{"compound": "GeSi₃O₈", "space_group": "C2/m", "system": "+2.25% isotropic strain within the (010) plane", "method": "PBE", "volume per atom [A^3/atom]": 8.7}